With PBEsol at r2SCAN's lattice, we obtain for a nitrogen substitutional on oxygen (NO) in beta-Ga2O3 (O site with CN = 3, q = 0, Cs defect geometry) a mean distance from N to 3 Ga neighbours (for the defect's N) of 1.895 Å.